SiSn in I4̄m2, #119 | r2SCAN | electronic DOS in a window of about ±0.2 eV centered on the Fermi energy: 0.383 states/eV per atom | average vF: 12.76 10⁵ m/s
Ba₂Si₃Ge in Imm2, #44, -1.5% uniaxial strain along [010] | optB88-vdW | electronic DOS in a window of about ±0.2 eV centered on the Fermi energy: 0.324 states/eV per atom | E(ε) − E(0): 1.031 meV/atom | axial stress under uniaxial loading (tensile positive): -0.825 GPa
In₂CTe in R3̄m, #166, at 0.5 GPa | RPBE | electronic DOS in a window of about ±0.2 eV centered on the Fermi energy: 0.327 states/eV per atom | average vF: 8.086 10⁵ m/s
SrNi₂Ge₂ in I4/mmm, #139, at 6 GPa | PBE | electronic DOS in a window of about ±0.2 eV centered on the Fermi energy: 0.653 states/eV per atom